First-principles data

Q: What does DD-PBE0 on HSE06 geometries give for interstitial O next to interstitial O in monoclinic ZrO2 (P21/c) (charge +1, spin 1/2, about C1 symmetry, nucleus: Zr with 8 O at 2.05 to 2.83 Å, 2.83 Å from the atom with the most spin) (remark: the isotropic part is numerically unsure by about 3 MHz; the isotropic part lacks core polarization)?
A: The isotropic ⁹¹Zr HFCC is -4.99 MHz.